r2SCANh run on orthorhombic Ag2In4AsPTe4 (space group C222) (remark: doubtful: it includes the strain energy of another functional's geometry) finished: energy relative to the composition-weighted average of AgIn2AsTe2 and AgIn2PTe2 in their I-4m2 forms = -0.078 meV per atom